Computed values

Calculations on the reaction O-[C3H9Si]* + Ru(EtCp)2 → O-Ru(EtCp)* + [C3H9Si]EtCp (Ru(EtCp)2 = bis(ethylcyclopentadienyl)ruthenium) at a full inhibitor layer of (dimethylamino)trimethylsilane (bound by SiMe3(NMe2) + H* → SiC3H9* + C2H7N; 2.8 per nm²) on a-SiO2 (4.1 OH/nm²) (1.45 nm² surface unit cell) with HSE06-D3(BJ)//r2SCAN+rVV10 (remark: not checked against measurements; from a constrained structure, not a true saddle; one patch of a glass that a learned potential made; the slab has a lower form) yield a transition-state level, with the zero of energy at the separated reactants of 4.41 eV and an activation energy from the adsorbed state of 5.11 eV.
Calculations on the reaction Hf(NMe2)4 → Hf(NMe2)3* + NMe2* (Hf(NMe2)4 = tetrakis(dimethylamido)hafnium) at a full inhibitor layer of trimethoxy(propyl)silane (bound by Si(nPr)(OMe)3 → SiC5H13O2* + CH2O* + ½ H2; 2.0 per nm²) on bare W(110) slab (1.48 nm² surface unit cell) with r2SCAN+rVV10 (remark: not checked against measurements; the inhibitors move aside, over an unknown barrier) yield a transition-state level, with the zero of energy at the separated reactants of 0.80 eV, an activation energy from the adsorbed state of 1.69 eV, a change in transition-state energy due to the inhibitor (inhibited − uninhibited, most favorable site on each) of 4.38 eV and an E(adsorbed products) − E(separated reactants) of 0.10 eV.
With optB88-vdW//r2SCAN+rVV10, we obtain for the reaction O-H* + MoF6 → O-MoF5* + HF on OH- and NH-terminated β-Si3N4(0001) (6.0 OH/nm², 6.0 NH/nm²) (1.50 nm² surface unit cell) (remark: r2SCAN+rVV10 missed its lab check on barriers; the slab has a lower form) a transition-state level, with the zero of energy at the separated reactants of 0.44 eV.
Calculations on the reaction [C6H6N]* + MoCl5 → Cl* + [C6H6N]MoCl4 at a full inhibitor layer of aniline (bound by aniline + OH* → C6H6N* + H2O; 4.5 per nm²) on a-Al2O3 (7.2 OH/nm²) (1.11 nm² surface unit cell) with HSE06-D3(BJ)//r2SCAN+rVV10 (remark: not checked against measurements; a higher saddle may lie on the way; from a constrained structure, not a true saddle; one patch of a glass that a learned potential made; the constraint may raise the top; the slab has a lower form) yield a transition-state level, with the zero of energy at the separated reactants of 1.68 eV.
With r2SCAN+rVV10, we obtain for the reaction [C4H10N]* + MoCl5 → Cl* + [C4H10N]MoCl4 at a full inhibitor layer of butylamine (bound by BuNH2 → C4H10N* + ½ H2; 5.6 per nm²) on clean (100)-oriented TiN surface (1.78 nm² surface unit cell) (remark: not checked against measurements; from a constrained structure, not a true saddle; the top may be a constrained point on the way into the layer) a transition-state level, with the zero of energy at the separated reactants of -1.21 eV.
With r2SCAN+rVV10, we obtain for the reaction CoCp2 → Co(C5H5)* + C5H5* (CoCp2 = bis(cyclopentadienyl)cobalt) on bare Co(0001) slab (0.84 nm² surface unit cell) (remark: this method missed its lab check on barriers; from a constrained structure, not a true saddle) a transition-state level, with the zero of energy at the separated reactants of -1.18 eV.
Calculations on the reaction SiMe3(NMe2) → C5H14NSi* + H* (by C-H scission; SiMe3(NMe2) = (dimethylamino)trimethylsilane) on clean C54-TiSi2(001) surface (1.57 nm² surface unit cell) with optB88-vdW//r2SCAN+rVV10 (remark: r2SCAN+rVV10 missed its lab check on barriers; the slab has a lower form) yield a transition-state level, with the zero of energy at the separated reactants of -0.24 eV.
Calculations on the reaction Ru(tmm)(CO)3 → Ru(tmm)(CO)2* + CO (Ru(tmm)(CO)3 = tricarbonyl(trimethylenemethane)ruthenium) at a full inhibitor layer of 3-hexyne (bound by hexyne + H* → C6H11*; 2.7 per nm²) on a-MoO3 surface (4.1 OH nm⁻²) representing the native oxide of molybdenum (1.46 nm² surface unit cell) with HSE06-D3(BJ)//r2SCAN+rVV10 (remark: not checked against measurements; an unconfirmed saddle; one patch of a glass that a learned potential made) yield a transition-state level, with the zero of energy at the separated reactants of 1.57 eV, an activation energy from the adsorbed state of 2.13 eV and a change in transition-state energy due to the inhibitor (inhibited − uninhibited, most favorable site on each) of 0.25 eV.
With RPBE//r2SCAN+rVV10, we obtain for the reaction Ru(tmm)(CO)3 → C7H5O3Ru* + H* (by C-H scission; Ru(tmm)(CO)3 = tricarbonyl(trimethylenemethane)ruthenium) on bare Mo(110) (1.12 nm² cell) (remark: r2SCAN+rVV10 missed its lab check on barriers) a transition-state level, with the zero of energy at the separated reactants of -2.05 eV.
Calculations on the reaction Hf(NMe2)4 → Hf(NMe2)3* + NMe2* (Hf(NMe2)4 = tetrakis(dimethylamido)hafnium) at a full inhibitor layer of acetic acid (bound by AcOH → C2H3O2* + ½ H2; 7.6 per nm²), less one molecule per cell, on bare Ru(0001) slab (1.57 nm² surface unit cell) with r2SCAN+rVV10 (remark: not checked against measurements; a surface atom is drawn up, over an unknown barrier; from a constrained structure, not a true saddle) yield a transition-state level, with the zero of energy at the separated reactants of 4.22 eV, an activation energy from the adsorbed state of 4.84 eV and a change in transition-state energy due to the inhibitor (inhibited − uninhibited, most favorable site on each) of 7.42 eV.
Calculations on the reaction O-H* + HfI4 → O-HfI3* + HI at a full inhibitor layer of ethanol (bound by EtOH + OH* → C2H5O* + H2O; 5.9 per nm²) on a-HfO2 (6.7 OH/nm²) (1.19 nm² surface unit cell) with ωB97M-V//r2SCAN+rVV10 (remark: not checked against measurements; a lower path may exist; an unconfirmed saddle; one patch of a glass that a learned potential made) yield a transition-state level, with the zero of energy at the separated reactants of -0.47 eV, an activation energy from the adsorbed state of 0.41 eV and a change in transition-state energy due to the inhibitor (inhibited − uninhibited, most favorable site on each) of 1.79 eV.
Calculations on the reaction Hf(NMe2)4 → Hf(NMe2)3* + NMe2* (Hf(NMe2)4 = tetrakis(dimethylamido)hafnium) at a full inhibitor layer of butanethiol (bound by BuSH → C4H9S* + ½ H2; 5.6 per nm²), less one molecule per cell, on bare Cu(110) slab (1.08 nm² surface unit cell) with rev-vdW-DF2//r2SCAN+rVV10 (remark: not checked against measurements; a surface atom is drawn up, over an unknown barrier; from a constrained structure, not a true saddle; the inhibitors move aside, over an unknown barrier) yield a transition-state level, with the zero of energy at the separated reactants of 3.00 eV and an activation energy from the adsorbed state of 3.66 eV.
Calculations on the reaction O-H* + SiH3(NiPr2) → O-SiH3* + HNiPr2 (first ligand exchange) on hydroxylated wurtzite ZnO(0001) surface with a bridging OH density of 5.6 nm⁻² (surface cell area 1.08 nm²) with rev-vdW-DF2//r2SCAN+rVV10 (remark: r2SCAN+rVV10 missed its lab check on barriers; a barrierless path may exist; the polar slab has an unscreened field) yield a ΔE‡ measured from the infinitely separated reactants of -1.04 eV and a reverse reaction barrier relative to the adsorbed product state of 0.08 eV.
Calculations on the reaction O-H* + Hf(NMe2)4 → O-Hf(NMe2)3* + HNMe2 (Hf(NMe2)4 = tetrakis(dimethylamido)hafnium) at a full inhibitor layer of acetylacetone (enol) (bound by Hacac + OH* → C5H7O2* + H2O; 2.0 per nm²) on a-TiO2 (4.1 OH/nm²) (1.46 nm² surface unit cell) with rev-vdW-DF2//r2SCAN+rVV10 (remark: not checked against measurements; one patch of a glass that a learned potential made) yield a transition-state level, with the zero of energy at the separated reactants of -0.18 eV, an activation energy from the adsorbed state of 0.62 eV, a change in transition-state energy due to the inhibitor (inhibited − uninhibited, most favorable site on each) of 1.59 eV, an E(adsorbed products) − E(separated reactants) of -1.58 eV and a reaction energy from the separated reactants to the separated products of -1.20 eV.
Calculations on the reaction Si-F + NH3 → Si-NH2 + HF of one molecule with one Si-F bond in FSG (SiOF) with 7 at.% F (modeled as Si36F8O68) (avg. over 3 typical bond sites) with r2SCAN+rVV10 (remark: barely checked against measurements; the glass is a bond-switching model; probably about 0.2 eV too low, to judge by coupled cluster on molecules) yield a barrier height ΔE‡ relative to the infinitely separated molecule and glass of 0.83 eV and an activation barrier ΔE‡ referenced to the molecule's most stable precursor state at the bond of 1.29 eV.
Calculations on the reaction Si-N + H2 → Si-H + H-N of one molecule with one Si-N bond in amorphous Si2N2O (at one 1.73 Å bond picked as typical, with the attacked Si bonded to 1 O and 3 N, and the leaving N to 3 Si at angles of 86° and 119° to the bond) with PBE0-D3(BJ) on r2SCAN+rVV10 geometries (remark: barely checked against measurements; a learned potential made the glass; other bonds change too; probably about 0.2 eV too low, to judge by coupled cluster on molecules; the highest of 3 saddles; the attacked bond doesn't fully break) yield a barrier height ΔE‡ relative to the infinitely separated molecule and glass of 2.63 eV and an activation barrier ΔE‡ referenced to the molecule's most stable precursor state at the bond of 1.85 eV.